First-principles data

TiNiGe (space group F-43m, cubic), on the lattice of TiPtGe | DFT-LDA | maximum spin magnetic moment on a single atom 0.000 μ_B
HfNi2 (space group Fd-3m, cubic), on the lattice of YNi2 | DFT-LDA | maximum spin magnetic moment on a single atom 0.000 μ_B | Hill-averaged Poisson ratio 0.297 | polycrystalline longitudinal elastic wave velocity vl 4.393 km s⁻¹ | aggregate shear-wave velocity VS 2.360 km s⁻¹ | Debye characteristic temperature from elastic data 324.2 K
LuNiSb (space group F-43m, cubic), on the lattice of ScNiSb | DFT (PBEsol) | maximum spin magnetic moment on a single atom 0.000 μ_B
perovskite potassium vanadium trifluoride | DFT (r2SCAN) (remark: not the ground state) | maximum spin magnetic moment on a single atom 2.695 μ_B